DFT results

We ran DFT-r2SCAN on an Ni atom dissolved interstitially in amorphous LaAlO₃ (in the +3 charge state, mean over the most stable site of each cell) (remark: this method missed its lab check; a learned potential made the glass) and found that its NN distance around Ni is 1.80 Å. We ran rev-vdW-DF2 on the band of the antisymmetric Ru-C stretch of CH bonded to two C and Ru (mixed with the skeletal bend at CH bonded to two C and Ru; one mode per cell) at the reacting site after the step Ru(chd)(CO)3 → Ru(chd)(CO)2* + CO (chd = 1,3-cyclohexadiene) on (0001)-oriented β-Si₃N₄ with 6.0 NH₂ and 6.0 NH surface species per nm² (computational cell 1.5 nm² in area) (remark: not checked against measurements; the product may have lower forms) and found that its IR intensity per cell with the field normal to the surface is 0.1 km/mol. When the band of the antisymmetric C-H stretch of CH3 bonded to C (mixed with the antisymmetric C-H stretch of CH2 bonded to C and Zn; 3 modes per cell) at the reacting site after the step O-H* + ZnEt2 → O-ZnEt* + C2H6 on amorphous InGaZnO₄ with a surface OH density of 6.9 nm⁻² (computational cell 1.2 nm² in area) is calculated with DFT-PBEsol (remark: not checked against measurements; one small patch, and a learned potential made the glass; the product may have lower forms), the IR intensity per cell with the field normal to the surface is 20 km/mol. We ran DFT-r2SCAN on a Zn atom (neighbours O at 1.92, 1.96 and 2.05 Å; H at 1.83 Å; nearest metal Ga at 2.61 Å; 1.83 Å from the defect) at an O vacancy holding one H (charge -1; as H on metal; the missing O was bonded to 1 In, 1 Ga and 2 Zn; nearest metals Zn at 1.9 Å, Zn at 2.0 Å, Ga at 2.2 Å, In at 2.2 Å and Ga at 3.4 Å) in amorphous In-Ga-Zn-O (In:Ga:Zn = 1:4:1) (remark: not checked against measurements; a learned potential made the glass; metals trap two of the electrons, and in HSE06 such forms are almost never as stable as charge +1; includes a lasting rearrangement of the glass; without the cell's charged background, about 0.2 eV higher per unit of positive charge; with the core hole its sign may differ) and found that its initial-state Zn 1s core-level binding energy shift relative to the Zn average in the defect-free film is 0.94 eV and its change in the atom's initial-state Zn 1s binding energy on introducing the defect is 0.95 eV. We ran transition-state theory on rev-vdW-DF2//r2SCAN+rVV10 on the reaction GeH3* + H* → GeH2* + H2(g) (elimination from an adsorbed fragment; the group's H leaves with the other site's H) at two bonded surface atoms (Ge-GeH3 and Ge-H) on otherwise H-terminated Ge(110) (slab model with a 1.36 nm² lateral cell) (remark: not checked against measurements) and found that its log10 of the rate coefficient for crossing the barrier, in s⁻¹, at 300 °C is -0.1, its log10 of the rate coefficient for crossing the barrier, in s⁻¹, at 400 °C is 1.9 and its log10 of the rate coefficient for crossing the barrier, in s⁻¹, at 500 °C is 3.3. When an As antisite on the Ga site adjacent to a substitutional B impurity at the Ga site in GaAs (charge +1, spin 1/2, about Cs symmetry, nucleus: As with 4 As at 2.49 to 2.65 Å, part of the defect, 2.65 Å from the atom with the most spin) is calculated with r2SCAN on HSE06 geometries (remark: the isotropic part lacks core polarization; in a test radical the isotropic part was over 25% off the all-electron value), the ⁷⁵As isotropic hyperfine coupling constant a_iso is 2362 MHz and the ⁷⁵As anisotropic HFCC (A∥ − A_iso)/2 is -19.1 MHz. When the gas-phase abstraction Ru(CH2CHCH2)2(cod) + OH → Ru(cyclo[CH2CH2CHCHCH2CHCHCH])(CH2CHCH2)2 + H2O (cod: 1,5-cyclooctadiene) is calculated with ωB97X-D3(BJ), the 298 K reaction entropy at 1 bar is 32.2 J/(mol K) and the reaction zero-point energy change ΔE_ZPE is -6.6 kJ mol⁻¹. When a substitutional C impurity at the O site adjacent to Na in an interstitial position in alpha-quartz SiO₂ (most stable configuration of each charge state) is calculated with DFT-HSE06 (remark: not checked against measurements), the change in charged-state formation energy at E_F = VBM, q = -1, hydrostatic ΔV/V = -1.5% is 76 meV, the change in charged-state formation energy at E_F = VBM, q = -1, hydrostatic ΔV/V = +1.5% is -69 meV, the ΔE_form (-2% biaxial strain, (001) plane, q = -1, E_F at VBM) is 191 meV, the change in defect formation energy at -1% strain under uniaxial stress along [100] for charge state -1, most favorable orientation, Fermi level at the VBM is 26 meV and the change in defect formation energy at +1% strain under uniaxial stress along [100] for charge state -1, most favorable orientation, Fermi level at the VBM is -62 meV. We ran DFT-HSE06 on a substitutional Mn impurity at the Si site in sinoite (Si₂N₂O) (charge -2, spin 5/2, about C1 symmetry, nucleus: O with 1 Si at 1.56 Å and 1 Mn at 1.92 Å, 1.92 Å from the atom with the most spin) and found that its ¹⁷O hyperfine coupling (A_xx + A_yy + A_zz)/3 is -5.61 MHz, its axial component of the ¹⁷O hyperfine tensor, (A∥ − A_iso)/2 is -0.66 MHz, its nuclear quadrupole coupling constant of ¹⁷O is -2.18 MHz, its asymmetry parameter η is 0.29, its Voronoi spin population of the atom is 0.094 electrons and its PAW-sphere s spin population of the atom is 0.003 electrons. We ran rev-vdW-DF2 on SiH₃CH₃ adsorbed on silicon-terminated PtSi(011) (lattice axes b < a < c) with a precoverage of 7.6 F per nm² (slab area 1.58 × 10⁻¹⁴ cm² per cell) (remark: the surface itself rearranges; the layer rearranges into a lower form than its reference; it may split as it lands; the layer has a lower arrangement that the search missed; may include a further rebuilding of the surface) and found that its net Bader charge of the adsorbate is 0.23 e, its ΔΦ_ads is -0.66 eV and its upper end of the adsorbate's harmonic vibrational spectrum is 3066 cm⁻¹. When a shorted capacitor of polar (Pca21) Hf0.5Zr0.5O2 (001) between W(110) electrodes (8 cation planes thick, ordered alloy, bcc W strained to fit the film, abrupt single-domain model, polarization counted from cubic fluorite, with Pt in place of the metal of the electrode's first plane at its top interface, polarized toward the top interface, planes counted from the interface that the polarization points away from) is calculated with r2SCAN+rVV10 (remark: not checked against measurements; an electrode reconstructed), the out-of-plane polar offset Δz(cation–anion) at cation plane 2 is 0.33 Å, the out-of-plane polar offset Δz(cation–anion) at cation plane 3 is 0.35 Å, the out-of-plane polar offset Δz(cation–anion) at cation plane 4 is 0.35 Å, the out-of-plane polar offset Δz(cation–anion) at cation plane 5 is 0.36 Å, the out-of-plane polar offset Δz(cation–anion) at cation plane 6 is 0.37 Å and the out-of-plane polar offset Δz(cation–anion) at cation plane 7 is 0.38 Å. When Ni(iPr-amd)2* → Ni(CH₃CH(CH₂)NC(CH₃)NCH(CH₃)CH₃)(iPr-amd)* + H* on Al/Ni-terminated NiAl(110) precovered with 3.0 C₂H₅ per nm² (1.64 nm² cell, iPr-amd: N,N'-diisopropylacetamidinate) is calculated with r2SCAN+rVV10//rev-vdW-DF2 (remark: the same calculation in rev-vdW-DF2 missed its lab check on clean surfaces' barriers; the surface itself rearranges; the clean surface was searched harder than the layer; it binds differently on the clean surface), the transition-state destabilization relative to the clean surface, both energies referenced to the gas (positive = less stable) is 1.60 eV. We ran LAK on r2SCAN geometries on a Zn atom (bonded to 4 O at 1.90 to 2.03 Å) (the lower in coupling of 2 such) in amorphous indium zinc oxide with an atomic In:Zn ratio of 1:3 (defect-free, melt-quenched sample 7) (remark: such values missed their lab check; a learned potential made the glass; the sign means little, as η is near 1) and found that its zinc-67 quadrupolar coupling C_Q is -15.2 MHz. When Al₃Hf (I4/mmm, #139) (D0_22-ordered, no deviation from stoichiometry) is calculated with RPBE + transition-state theory with r2SCAN vibrations (remark: the same calculation in r2SCAN missed its lab check on diffusion in compounds; a lower path may exist), the in-plane (basal) diffusion activation energy Q of Hf at 300 °C (net atomic transport, not tracer) is 3.28 eV, the log10 D of Hf (D in cm²/s, net transport, not tracer) at 100 °C, perpendicular to the c axis is -47.3, the log10 D of Hf (D in cm²/s, net transport, not tracer) at 300 °C, perpendicular to the c axis is -31.9 and the log10 D of Hf (D in cm²/s, net transport, not tracer) at 400 °C, perpendicular to the c axis is -27.6. When an O vacancy near the interface of amorphous SiO2 on β-Ga2O3(-201) (5.7 Å into the amorphous SiO2 from interface 1, at a site bonded to 2 Si, Fermi level at the VBM of β-Ga2O3, against O2 molecules) is calculated with DFT-r2SCAN (remark: one site in one model; not converged with the cell's size; not checked against measurements), the formation energy of the +2 charge state is 3.75 eV. When Mg on Si's site next to O on C's site in 4H-SiC (P63mc) (4H polytype, charge +1, spin 1/2, on the hexagonal site of C and the quasi-cubic site of Si, about C1 symmetry, nucleus: C with 3 Si at 1.85 to 1.86 Å and 1 Mg at 2.16 Å, with the most spin) is calculated with DFT-HSE06, the principal ¹³C hyperfine coupling constant of smallest magnitude is -6.20 MHz, the intermediate-magnitude principal value of the ¹³C hyperfine tensor is -6.24 MHz, the largest-magnitude principal value of the ¹³C hyperfine tensor is 140 MHz and the core spin-polarisation contribution to the ¹³C Fermi contact term is -56.0 MHz. When subsurface interstitial N under the Si/Ti-terminated Ti5Si3(0001) surface (2.1 N atoms/nm², most stable site 2.15 to 4.3 Å deep) is calculated with BEEF-vdW on rescaled rev-vdW-DF2 geometries (remark: the same calculation in rev-vdW-DF2 missed its lab check on pure metals), the ΔE_abs for NH₃(g) → N(abs) + 3/2 H₂(g) (negative if exothermic) is -2.97 eV and the energy relative to the adsorbed state N* is -1.46 eV. When W diffusion along the coincidence interface of Ru(0001) with Si-terminated 3C-SiC(111) (4:3 lattice match, 30° rotation, strains of 1.4% and 1.4% in SiC) is calculated with RPBE (remark: the same calculation in r2SCAN missed its lab check; an idealized interface), the relative energy of substitutional W, referenced to the most stable W state there is 0.00 eV and the relative energy of the substitutional W–vacancy pair on Ru sites, referenced to the most stable W state there is 1.94 eV. When an Al dangling bond backed by three N, with the Al replaced by Mg, near the Si₃N₄/polar Al₀.₂₅Ga₀.₇₅N interfaces (0.7 Å into Al₀.₂₅Ga₀.₇₅N from its metal-face (0001) plane, which forms interface 1 with Si₃N₄) is calculated with TASK (remark: one site in one model; shallow levels aren't counted), the charge state stable throughout the band gap of Al₀.₂₅Ga₀.₇₅N is 0.00 e. When a C atom (bonded to 3 F and C; C-F 1.34 Å, C-C 1.53 Å) of intact adsorbed hexafluoroacetylacetone (enol) on bare Pt(111) surface (at a coverage of 0.94/nm²) is calculated with RPBE ΔSCF on r2SCAN+rVV10 geometries (remark: its lab check passed, but had no case like this), the C 1s core-level binding energy relative to E_F (calibrated against one experimental peak) is 291.15 eV. We ran r2SCAN+rVV10 on a W atom (in F3W; bonded to 3 F, and to 2 W of the surface) of the adsorbed product of the step WF4* → WF3* + F* (earlier: WF6 dissociates at its bond to F, then the fragment gives F to the face) on bare W(110) (coverage 0.88 per nm²) (remark: the product may have lower forms) and found that its shortest W–F bond is 1.90 Å, its largest bonded W–F distance is 2.01 Å, its adsorbate–surface W–W bond length is 2.57 Å and its height along the surface normal, measured from the adsorbate-free slab's topmost heavy atom is 2.0 Å. We ran DFT-HSE06 on Be on a lattice site in Si (charge -1, spin 1/2, about Cs symmetry, nucleus: Be with 4 Si at 2.20 to 2.33 Å, part of the defect, 2.33 Å from the atom with the most spin) (remark: probably depends on the cell's size) and found that its A_iso(⁹Be) is -1.46 MHz, its ⁹Be anisotropic hyperfine parameter b (A∥ = a + 2b) is -1.82 MHz, its beryllium-9 nuclear quadrupole coupling constant (NQCC) is 0.72 MHz, its asymmetry parameter η is 0.05, its Voronoi spin population of the atom is 0.123 electrons and its PAW-sphere s spin population of the atom is 0.002 electrons. When one impact of a neutral 50 eV Ar atom on GaN(0001), with three Cl for every four top Ga atoms (incident along the normal, on a line that passes 1.65 Å from Cl 1.8 Å above the top and 1.91 Å from Cl 1.8 Å above the top, slab at 0 K) is calculated with r2SCAN molecular dynamics (remark: one trajectory, not a mean), the maximum depth d_max of Ar below the topmost host atom (negative above it) is -1.15 Å, the minimum projectile–Cl separation during the impact is 1.86 Å, the minimum projectile–Ga separation during the impact is 1.36 Å and the minimum projectile–N separation during the impact is 2.43 Å. When a Ga-site vacancy with H added, near the interface of pseudomorphic Al₀.₂₅Ga₀.₇₅N on GaN(0001) (4.2 Å into the Al0.25Ga0.75N from interface 1, the Ga face, (0001), of GaN against Al0.25Ga0.75N) is calculated with DFT-r2SCAN (remark: one site in one model; a metastable level in HSE06; the defect moves or rebonds away from this site; the same calculation in HSE06 missed its lab check), the thermodynamic charge transition level ε(+3/+2) referenced to the GaN valence band maximum is 0.71 eV. When a Ga atom (bonded to 4 O; 3.71 Å from the defect) at an O vacancy (charge 0; the missing O was bonded to 1 In and 2 Ga; nearest metals Ga at 1.4 Å, In at 1.9 Å, Ga at 2.2 Å, In at 3.6 Å and Ga at 3.7 Å) in amorphous indium gallium oxide with an atomic In:Ga ratio of 1:1 is calculated with HSE06 on r2SCAN geometries (remark: such values missed their lab check; a learned potential made the glass), the C_Q (e²qQ/h) of ⁷¹Ga is 34.1 MHz. We ran DFT-r2SCAN on an isolated Co atom dissolved in low-density a-SiO₂ (-1 charge state, Fermi level at the middle of the gap, averaged over supercells using the most stable site in each) (remark: not checked against measurements; the glass is a bond-switching model) and found that its solution energy with bulk cobalt as the reference state is 5.21 eV and its E_sol vs. isolated Co atom is 0.59 eV. We ran PBE0-D3(BJ)/SMD//B3LYP-D4 with 12 explicit outer waters on the aqueous reduction [TiOCl₄(H₂O)]²⁻ + H⁺ + e⁻ → [TiCl₄(OH)(H₂O)]²⁻ (remark: the method's mean absolute error on like measurements is 0.19 V) and found that its E° vs SHE is 0.13 V. When S at the coincidence interface of Mo(110) with N-terminated wurtzite AlN(000-1) (substituting on the most open Mo site, one solute atom per 0.84 nm², matched at 6:5 surface cells, rotated by 19.5°, AlN strained by 1.4% and -0.6%) is calculated with DFT-r2SCAN (remark: not checked against measurements; an idealized interface, with no sites tried inside the AlN), the energy change on moving the solute from a substitutional site in bulk Mo to the segregation site is 0.07 eV. When the gas-phase ion-pair formation e⁻ + V(O)Et3 → V(O)Et2⁻ (rearranged) + C2H5⁺ + e⁻ is calculated with r2SCAN-D4//ωB97X-D3(BJ) (remark: not checked against measurements), the thermochemical reaction threshold ΔE(0 K) is 9.47 eV. We ran optB86b-vdW on r2SCAN geometries on a substitutional Ir impurity at the Ta site in TaSi₂ (P6₂22, #180) (remark: not checked against measurements) and found that its dissolution energy of Ir with elemental bulk Ir and Ta as reference states is 1.29 eV. When the elementary reaction Al(CH₃)₃F(ads) + ZrF₃(ads) → Al(CH₃)₂F(ads) + Zr(CH₃)F₃(ads) on the Al-terminated (110) surface of ZrAl₃ (D0_23) is calculated with harmonic transition-state theory on optB88-vdW//rev-vdW-DF2 (remark: the same calculation in rev-vdW-DF2 missed its lab check on barriers; the saddle is only one stage's, and another may be higher; DFT didn't follow the whole path), the common logarithm of the rate constant of the forward reaction in s⁻¹ per site, at 200 °C and unit coverages is 9.3, the common logarithm of the rate constant of the forward reaction in s⁻¹ per site, at 300 °C and unit coverages is 10.0, the common logarithm of the rate constant of the forward reaction in s⁻¹ per site, at 400 °C and unit coverages is 10.5 and the log10 of the backward rate constant in site⁻¹ s⁻¹ at 300 °C and unit coverages is 3.0. We ran r2SCAN+rVV10 on a single ZrSe₂ sheet on a polar monolayer Al₂Se₃ substrate of the α-In₂Se₃ structure type (1×1 on 1×1 cells, the polar layer strained to fit) (remark: not checked against measurements) and found that its biaxial strain of the α-In2Se3-type Al2Se3 layer is 1.16 %, its lone α-In₂Se₃-type Al₂Se₃ layer potential step magnitude on this lattice is 1.912 V and its ZrSe₂ layer biaxial strain is 0.00 %.